DFT results

crystal	symmetry	functional	highest polar longitudinal frequency [cm-1]
orthorhombic Mg2MnSe3	Imm2	r2SCAN+rVV10 and HSE06	335
orthorhombic RbLiCl2	Cmcm	r2SCAN and r2SCAN+rVV10	426
hexagonal Mo3Se2S4	P-6m2	r2SCAN and r2SCAN+rVV10	465
hexagonal NiO2	P63mc	r2SCAN+U and r2SCAN+U+rVV10	698
tetragonal TaO(AsO4)	P4/n	DFT (r2SCAN)	1023
orthorhombic CaIn2Te4	Cccm	r2SCAN and r2SCAN+rVV10	190
high-temperature monoclinic BiPO4	-	DFT (r2SCAN)	1164
orthorhombic BaB5O7F3	Cmc21	DFT (r2SCAN)	1477
hexagonal NaLa2(CO3)3F	P-6m2	DFT (r2SCAN)	1568
Bi3SbS6	P21/m	r2SCAN and r2SCAN+rVV10	312
monoclinic PbTi2O6	C2/m	DFT (r2SCAN)	809
rhombohedral LiIrF6	R-3	r2SCAN and HSE06	698
agmantinite (Ag2MnSnS4)	-	r2SCAN and PBEsol+U	360
Sr3WN4	Pmn21	DFT (r2SCAN)	886
chalcopyrite BeSiP2	-	DFT (r2SCAN)	617
rhombohedral NaTbSe2	R-3m	r2SCAN and r2SCAN+rVV10	224
orthorhombic CdVO3Cl	Pnma	DFT (r2SCAN)	1055
cubic Ga3AlP4	P-43m	DFT (r2SCAN)	457
triclinic NbSeO5	P1	r2SCAN and r2SCAN+rVV10	1001
orthorhombic YMoB4	Pbam	DFT (r2SCAN)	830
CsAgNpS3	Cmcm	r2SCAN+rVV10 and HSE06	298
orthorhombic Ba2YCr3O7	Pmmm	r2SCAN+U and HSE06	687
Cs2Li2TiO4	P-1	DFT (r2SCAN)	800
orthorhombic TlSCN	Pbcm	DFT (r2SCAN)	2081
orthorhombic Dy2ZnS4	Pnma	DFT (r2SCAN)	366
tetragonal GeSiO4	I-4	DFT (r2SCAN)	1116
ZnAl2Te2Se2	P1	r2SCAN and r2SCAN+rVV10	375
AgFeS2	I-42d	r2SCAN and HSE06	412
NaSmS2	R-3m	DFT (r2SCAN)	308
monoclinic Dy2VO5	P21/c	r2SCAN+U and HSE06	862
triclinic BaSc2(P2O7)2	P-1	DFT (r2SCAN)	1271
monoclinic Gd4Al4O11	Pm	r2SCAN and PBEsol	742